{"compound": "(101) surface of α-cristobalite SiO2 with a single-silanol density of 4.9 nm⁻²", "system": "surface O atom (bonded to H, and to Al of the adsorbate; accepting an H bond from O; 1.1 Å above the adsorbate-free surface's top heavy atom) beside reacted AlCl (turned into AlClHO (with OH from the slab, on O and Si)), 0.61 nm⁻² coverage", "method": "r²SCAN on r²SCAN+rVV10 geometries", "remark": "other products may be lower", "Bader charge of O (ground state) [e]": -1.46, "Bader charge of O (with the core hole, counting its charge) [e]": -0.85}
{"compound": "deprotonation of C7H6NO4⁺ to C7H5NO4 and H⁺ in aqueous solution", "system": "ligand, in any protonation state: dipicolinate", "method": "r²SCAN-D4/SMD//B3LYP-D4 with 12 explicit outer waters", "remark": "the method's mean absolute error on like measurements is 2.0 log units", "pKa at 25 °C": 0.2}
{"compound": "InGaZnO4 quenched into the amorphous state at 270 K ps⁻¹", "system": "Ga atom (with a share of the trapped electrons; neighbours O at 1.87, 1.89 and 1.96 Å; nearest metal In at 2.71 Å; 1.67 Å from the defect) at an O vacancy (charge 0; the missing O was bonded to 1 In and 2 Ga; nearest metals Ga at 1.7 Å, In at 2.0 Å, Ga at 2.1 Å, Ga at 3.0 Å and Zn at 3.3 Å)", "method": "HSE06 ΔSCF on r²SCAN geometries", "remark": "not checked against measurements; a learned potential made the glass", "core-level Ga 2p binding-energy shift (relative to its element's mean in the defect-free film) [eV]": -0.88}
{"compound": "one Zr atom on a perfect hexagonal SiO2 bilayer sheet without a substrate", "method": "rev-vdW-DF2 on r²SCAN+rVV10 geometries", "remark": "not checked against measurements; a trap on the path costs more to leave; assumes that the spin changes freely", "barrier to pass through the sheet from where it lands [eV]": 1.19}
{"compound": "In-Ga-Zn oxide (amorphous, 2:3:1 metal atomic ratio)", "system": "Ga atom (bonded to 4 O at 1.83 to 1.93 Å), no defects, quench #1", "method": "r²SCAN with semicore states", "remark": "such values missed their lab check; a learned potential made the glass", "quadrupole coupling C_Q of ⁷¹Ga [MHz]": 20.9}
{"compound": "the aqueous reaction Si(CH3)(OSiH3)3 + H2O2 → Si(CH3)(OOH)(OSiH3)2 + SiH3(OH)", "system": "undissociated molecules at 1 mol/L in pure water, no explicit solvent", "method": "ωB97M-V/SMD//B3LYP-D4", "remark": "checked against only a few measurements", "Gibbs energy of reaction at 25 °C [kJ/mol]": 27.1, "electronic energy of reaction [kJ/mol]": 27.6}
{"compound": "the gas-phase reaction Mo(vtms)(CO)5 → Mo(CO)5 + SiMe3(vinyl)", "system": "vtms: vinyltrimethylsilane", "method": "ωB97M-V//PBE0-D3(BJ)", "remark": "this method missed its lab check", "bond dissociation enthalpy at 298 K [kJ/mol]": 123.7, "Gibbs energy of reaction at 298 K and 1 bar [kJ/mol]": 68, "Gibbs energy of reaction at 500 K and 1 bar [kJ/mol]": 28, "Gibbs energy of reaction at 700 K and 1 bar [kJ/mol]": -12}
{"compound": "intermediate in the aqueous cleavage of the B-O bond of [B(OH)F2-OSiH3]⁻ (a cluster model of borosilicate glass) by HF2⁻", "system": "3 further explicit waters, etchant at 1 mol/L, dissociative path; at this point: with the bond broken and nothing in its place", "method": "ωB97M-V/SMD//B3LYP-D4", "remark": "continuum solvation is poor at so high a charge", "intrinsic atomic orbital charge on the central B [e]": 1.12, "intrinsic atomic orbital charge on the leaving O [e]": -0.93}
{"compound": "all-amorphous HfO2-on-In2O3 stack", "system": "Hf atom (bonded to 6 O at 2.00 to 2.24 Å; 5.7 Å into the amorphous HfO2 from the interface) in a stack", "method": "HSE06 ΔSCF", "remark": "atoms' shifts narrowly missed their lab check; one small model of the interface; the frozen core made Hf's shifts 21% too large in test molecules", "core-level Hf 4f binding-energy shift (relative to the mean line inside the amorphous HfO2) [eV]": 0.14}
{"compound": "gaseous AlH(NEtMe2)", "system": "name: (ethyldimethylamine)hydridoaluminium", "method": "ωB97M-V//ωB97X-D3(BJ)", "remark": "not checked against measurements", "vertical ionization energy [eV]": 6.51, "adiabatic ionization energy [eV]": 6.16}
{"compound": "m-zirconia", "system": "F(i)–H(i) pair, charge +1, C1 symmetry, local vibrational mode: the highest of 2, mainly a stretch of O-H", "method": "RPBE at r²SCAN's lattice", "harmonic wavenumber [cm-1]": 3521}
{"compound": "c-boron nitride", "system": "Ni(i) center", "method": "r²SCAN with HSE06 band edges", "remark": "a lower state may be missing; such peaks were too low in GaN", "emission peak if radiative (electron capture at charge +1) [eV]": 2.58}
{"compound": "HCl + Ga(OH)2(NH2)(H2O) reaction yielding NH3 + GaCl(OH)2(H2O) in water", "system": "purely implicit solvation in pure water, undissociated molecules at 1 M", "method": "LC-ωPBE-D3(BJ)/SMD//B3LYP-D4", "remark": "checked against only a few measurements", "Gibbs energy of reaction at 25 °C [kJ/mol]": -18.1}
{"compound": "the gas-phase dissociation CdBr2⁻ → CdBr + Br⁻", "method": "ωB97M-V//ωB97X-D3(BJ)", "remark": "not checked against measurements", "dissociation energy at 0 K [eV]": 1.74}
{"compound": "the reaction CH3C(CH2)C(CH3)CH2O* → dmbd* + O* on Ru(10-15)", "system": "dmbd: 2,3-dimethylbutadiene", "method": "optB88-vdW//rev-vdW-DF2", "remark": "not checked against measurements", "reaction energy (each species adsorbed separately) [eV]": -1.21}
{"compound": "Ir(111), with a quarter layer of O in fcc hollows (2×2)", "system": "etch step *Ir + *OH + HF(g) → *Ir-F + H2O(g) (HF turning OH into H2O; once the site has reacted with 1 HF), 1.02 nm² slab cell", "method": "rev-vdW-DF2//r²SCAN+rVV10", "remark": "not checked against measurements; no saddle was found", "overall barrier (largest rise from any state to a later one, desorption included) [eV]": 1.24}
{"compound": "the gas-phase reaction Zr(N(CH3)2)4 → Zr(N(CH3)2)3(CH3N) + CH3", "method": "ωB97M-V//PBE0-D3(BJ)", "remark": "not checked against measurements", "reaction enthalpy at 298 K [kJ/mol]": 346.8}
{"compound": "surface-bound CH2CHCCH on PtSi (011) in the b < a < c axis setting, Si-terminated", "method": "rev-vdW-DF2", "remark": "this method missed its lab check", "adsorption energy (negative if bound) [eV]": -2.86, "formation energy (against CH4(g) and H2(g)) [eV]": 4.04}
{"compound": "solid-state W(C2H4)2(CO)4", "system": "molecular crystal, space group Aea2, 2 formula units per primitive cell", "method": "rev-vdW-DF2", "remark": "this method missed its lab check on differences between like compounds; melting and decomposition are ignored; this method overstates metal-organics' vapor pressures, on average over tenfold; this functional's sublimation energies depend on the pseudopotentials", "log10 of the vapor pressure in Pa (-25 °C)": 0.0, "log10 of the vapor pressure in Pa (25 °C)": 2.5, "log10 of the vapor pressure in Pa (75 °C)": 4.4, "sublimation temperature at a vapor pressure of 1 Torr [K]": 289}
{"compound": "WCl* + H* → W* + HCl* on an Si-terminated tetragonal-phase WSi2(112) slab", "method": "RPBE//rev-vdW-DF2", "remark": "this method puts whole depositions too far uphill", "reaction energy (each species adsorbed separately) [eV]": 2.82}
{"compound": "rhodium aluminide", "space_group": "Pm-3m", "system": "Al(Rh) center", "method": "r²SCAN + defect scattering theory", "remark": "not checked against measurements", "residual resistivity in the dilute limit [μΩ cm per at.%]": 16.4}
{"compound": "β-Si3N4(0001) surface with 6.0 NH2 groups and 6.0 NH groups per nm²", "system": "etch step (*N)2(*NH)SiF + H2O(g) → (*N)2SiF(OH)···*NH2 (H2O adding across the Si-N back bond (to *NH); biaxially strained by -2%), A_cell = 1.44 nm²", "method": "r²SCAN+rVV10", "change in the cell's outward dipole (with the products adsorbed, from the surface before the step) [e Å]": 0.05}
{"compound": "gas-phase dissociation AlMe(O2CH)⁺ → Al(O2CH)⁺ + CH3", "method": "ωB97M-V//ωB97X-D3(BJ)", "remark": "not checked against measurements", "dissociation energy at 0 K [eV]": 3.91}
{"compound": "Co(0001) (clean surface)", "system": "F atom (in F5Mo; bonded to Mo, and to Co of the surface; F-Mo 2.04 Å, F-surface Co 2.02 Å; one of 2 alike) of reacted MoF6 (split into F5Mo (on Co) and F (on Co)), 1.19 nm⁻² coverage", "method": "r²SCAN on r²SCAN+rVV10 geometries", "remark": "other products may be lower", "Bader charge of F (ground state) [e]": -0.68, "Bader charge of F (with the core hole, counting its charge) [e]": -0.03, "adsorbate's gain of Bader electrons with the core hole (which overstates the charge transfer)": 0.64}
{"compound": "cation-codoped polar orthorhombic Hf0.5Zr0.5O2 containing In (12.5% of cation sites) and Ta (12.5% of cation sites)", "system": "zero stress, one Hf12Zr12In4Ta4O64 special quasirandom structure (SQS)", "method": "r²SCAN+rVV10", "effective coordination number of Ta": 6.5, "mean bond length of Ta [Å]": 2.040, "effective coordination number of O": 3.3, "mean bond length of O [Å]": 2.125}
{"compound": "outward migration of hydrogen at Rh(111)", "system": "H coverage 14.2 atoms/nm² (8 per cell), most weakly bound atom moving from its most stable subsurface site (depth ≤ 2.15 Å) to its most stable surface site, the rest staying adsorbed", "method": "RPBE on rescaled rev-vdW-DF2 geometries", "remark": "not checked against measurements", "overall barrier (without zero-point energy) [eV]": 0.13}
{"compound": "a free-standing (101) film of 6 cation layers cut from rutile (P42/mnm) SnO2", "system": "with 1 × (O replaced by 2 Cl) on each face per 27 Å² cell", "method": "r²SCAN+rVV10", "remark": "not checked against measurements", "surface energy (mean of both faces, relative to the crystal and free HCl and H2O at 0 K) [J/m²]": 0.94, "energy relative to the bulk rutile (P42/mnm) phase and free HCl and H2O at 0 K [meV per cation]": 266.0, "energy change from the bare film (per O replaced by 2 Cl, taking up HCl and giving off H2O, negative if favorable) [eV]": -1.682, "magnitude of the difference between its faces' vacuum levels [eV]": 0.00, "change in ionisation energy from the bare film (from the bulk band edge, mean of both faces) [eV]": 0.66}
{"compound": "Ga-O bond breaking by HF(aq) in Ga2O3 modeled as a GaF2(H2O)-OGa(OH)2(H2O) cluster", "system": "3 additional explicit H₂O, etchant at 1 mol L⁻¹, path starting with binding of the new group at the metal center", "method": "ωB97M-V/C-PCM//B3LYP-D4", "remark": "this method missed its lab check; the change with temperature is unreliable; the metal has fewer neighbors than in many solids, so may react far more easily than its film; the metal may hold too few waters; ωB97M-V's barriers on metals are below measured ones; forms with a further bridge, which can be much lower, were left out", "log10 of the Eyring rate per bond in s⁻¹ (80 °C, 1 mol/L of etchant)": 11.3}
{"compound": "clean Cu(110) surface after uptake of 11.2 S atoms/nm²", "system": "reaction 1/2 S2(g) → S(surface), 0.72 nm² slab cell", "method": "r²SCAN+rVV10", "remark": "this method missed its lab check; a rebuilt layer, which a real surface needn't reach", "mean reaction energy (from zero up to this coverage) [eV]": -1.96, "mean reaction energy (from 8.4 per nm² up to this coverage) [eV]": -0.93}
{"compound": "zinc-blende AlAs", "space_group": "F-43m", "system": "interstitial Li, in the lowest form on its migration path", "method": "PBEsol", "remark": "not checked against measurements", "relaxation volume (charge +1, Fermi level at the valence band top) [Å³]": 7.0, "relaxation volume (charge +1, Fermi level at the conduction band bottom) [Å³]": 3.2}
{"compound": "product-side complex on the gas-phase pathway from NH3 + Si(OCH3)(OSiH3)3 to CH3OH + Si(NH2)(OSiH3)3", "system": "singlet; second reactant: a molecular model of a methoxy group; surface modeled: silica", "method": "PW6B95-D3(BJ)//ωB97X-D3(BJ)", "remark": "not checked against measurements", "enthalpy at 298 K relative to the separated reactants [kJ/mol]": 17.4}
{"compound": "initially bare W(110), after adsorbing 7.1 Cl per nm²", "system": "reaction HCl(g) → Cl(surface) + 1/2 H2(g), 0.85 nm² cell", "method": "rev-vdW-DF2//r²SCAN+rVV10", "remark": "r2SCAN+rVV10 missed its lab check", "mean reaction energy (from zero up to this coverage) [eV]": -1.83}